Computed values

ThHgBa2S5 [Cmc21, #36]; r2SCAN+rVV10; electric field gradient Vzz at Th 14.8 ×10²¹ V/m²; EFG asymmetry (Th) 0.45; unsigned quadrupole coupling constant (QCC) of Th 1115 MHz; highest ν_NQR(Th) 322 MHz
ScTiGe [I4/mmm]; r2SCAN; electric field gradient Vzz at Sc -1.79 ×10²¹ V/m²; EFG asymmetry (Sc) 0.00; unsigned quadrupole coupling constant (QCC) of Sc 9.53 MHz; highest ν_NQR(Sc) 2.04 MHz; electric field gradient Vzz at Ti 0.76 ×10²¹ V/m²; EFG asymmetry (Ti) 0.61
Mn4SrSb12 [Im-3, #204]; r2SCAN; electric field gradient Vzz at Sr 1.15 ×10²¹ V/m²; EFG asymmetry (Sr) 0.78; unsigned quadrupole coupling constant (QCC) of Sr 8.49 MHz; highest ν_NQR(Sr) 1.34 MHz; electric field gradient Vzz at Mn -0.35 ×10²¹ V/m²; EFG asymmetry (Mn) 0.90
VZnCsCl6 [C2, #5]; r2SCAN+U+rVV10; electric field gradient Vzz at Cs -8.39 ×10²¹ V/m²; EFG asymmetry (Cs) 0.05; unsigned quadrupole coupling constant (QCC) of Cs 0.696 MHz; highest ν_NQR(Cs) 0.149 MHz; electric field gradient Vzz at Zn 1.08 ×10²¹ V/m²; EFG asymmetry (Zn) 0.13
Ga4Mg2Ge [I4/mmm, #139]; r2SCAN; electric field gradient Vzz at Mg -0.16 ×10²¹ V/m²; EFG asymmetry (Mg) 0.72; unsigned quadrupole coupling constant (QCC) of Mg 0.771 MHz; highest ν_NQR(Mg) 0.214 MHz; electric field gradient Vzz at Ga 6.47 ×10²¹ V/m²; EFG asymmetry (Ga) 0.59
Np2RhLi3Se6 [C2/m, #12]; r2SCAN; electric field gradient Vzz at Rh -1.51 ×10²¹ V/m²; EFG asymmetry (Rh) 0.19
Pd2RuMg8 [Immm, #71]; r2SCAN; electric field gradient Vzz at Ru -4.85 ×10²¹ V/m²; EFG asymmetry (Ru) 0.19; unsigned quadrupole coupling constant (QCC) of Ru 53.9 MHz; highest ν_NQR(Ru) 16.1 MHz; electric field gradient Vzz at Pd 4.05 ×10²¹ V/m²; EFG asymmetry (Pd) 0.96
SnTiSc2C [P4/mmm, #123]; r2SCAN; electric field gradient Vzz at Sc -9.79 ×10²¹ V/m²; EFG asymmetry (Sc) 0.10; unsigned quadrupole coupling constant (QCC) of Sc 52.1 MHz; highest ν_NQR(Sc) 11.1 MHz; electric field gradient Vzz at Ti -13.0 ×10²¹ V/m²; EFG asymmetry (Ti) 0.00
Cu3La2Si5 [Ibam, #72]; r2SCAN; electric field gradient Vzz at La 4.14 ×10²¹ V/m²; EFG asymmetry (La) 0.40; unsigned quadrupole coupling constant (QCC) of La 20.6 MHz; highest ν_NQR(La) 4.34 MHz
SrTiGeO5 [C2/c]; r2SCAN; electric field gradient Vzz at Sr 10.1 ×10²¹ V/m²; EFG asymmetry (Sr) 0.07; unsigned quadrupole coupling constant (QCC) of Sr 74.3 MHz; highest ν_NQR(Sr) 12.4 MHz; electric field gradient Vzz at Ti -8.97 ×10²¹ V/m²; EFG asymmetry (Ti) 0.20
Al2Au5Pd5 [C2/m, #12]; r2SCAN; electric field gradient Vzz at Al -1.17 ×10²¹ V/m²; EFG asymmetry (Al) 0.17; unsigned quadrupole coupling constant (QCC) of Al 4.16 MHz; highest ν_NQR(Al) 1.24 MHz
PtIn7GeO8 [F-43m]; r2SCAN; electric field gradient Vzz at Pt 0.00 ×10²¹ V/m²; electric field gradient Vzz at Ge 0.00 ×10²¹ V/m²
Au2GeTe2 [P21/c, #14]; r2SCAN+rVV10; electric field gradient Vzz at Ge 8.43 ×10²¹ V/m²; EFG asymmetry (Ge) 0.86; unsigned quadrupole coupling constant (QCC) of Ge 39.9 MHz; highest ν_NQR(Ge) 6.24 MHz
Ba7Bi2AsO2 [I4/mmm]; r2SCAN+rVV10; electric field gradient Vzz at Bi -11.0 ×10²¹ V/m²; EFG asymmetry (Bi) 0.00; unsigned quadrupole coupling constant (QCC) of Bi 112 MHz; highest ν_NQR(Bi) 18.7 MHz; electric field gradient Vzz at As -2.54 ×10²¹ V/m²; EFG asymmetry (As) 0.00
VTiBa2S6 [P-3m1, #164]; r2SCAN; electric field gradient Vzz at Ba 3.86 ×10²¹ V/m²; EFG asymmetry (Ba) 0.01; unsigned quadrupole coupling constant (QCC) of Ba 22.0 MHz; highest ν_NQR(Ba) 11.0 MHz; electric field gradient Vzz at Ti -2.82 ×10²¹ V/m²; EFG asymmetry (Ti) 0.00
CsAcGeO4 [P21/m]; r2SCAN; electric field gradient Vzz at Ge -4.72 ×10²¹ V/m²; EFG asymmetry (Ge) 0.18; unsigned quadrupole coupling constant (QCC) of Ge 22.3 MHz; highest ν_NQR(Ge) 3.72 MHz